At the HSE06 level, cubic VMn<sub>2</sub>As (Fm-3m, No. 225) (remark: doubtful: it includes the strain energy of another functional's geometry) shows an energy of formation of 0.41 eV/atom.
At the PET-OMat-S (machine-learned potential) level, monoclinic MnPd<sub>5</sub> (C2/m, No. 12) (remark: not the ground state) shows an energy of formation of -0.17 eV/atom.
According to LDA, triclinic ordered AgInTe<sub>0.25</sub>Se<sub>1.75</sub> (P1, No. 1) (remark: doubtful: it includes the strain energy of another functional's geometry) has an energy of formation of -0.22 eV/atom.
According to PBEsol, monoclinic Pd<sub>8</sub>SbTe<sub>2</sub> (C2/m, No. 12) has an energy of formation of -0.34 eV/atom.
At the MS2 level, orthorhombic ordered PbSe<sub>0.25</sub>Te<sub>0.5</sub>S<sub>0.25</sub> (Cmmm, No. 65) (remark: doubtful: it includes the strain energy of another functional's geometry) shows an energy of formation of -0.39 eV/atom.
According to SOGGA, monoclinic Pd<sub>5</sub>Zn<sub>6</sub> (C2/m, No. 12) (remark: doubtful: it includes the strain energy of another functional's geometry) has an energy of formation of -0.47 eV/atom.
At the r²SCAN level, V4Cu3Ni (Fmm2) shows an energy of formation of 0.06 eV/atom.
At the AM05 level, orthorhombic NaGaCl<sub>4</sub> (P2<sub>1</sub>2<sub>1</sub>2<sub>1</sub>, No. 19) (remark: doubtful: it includes the strain energy of another functional's geometry) shows an energy of formation of -1.41 eV/atom.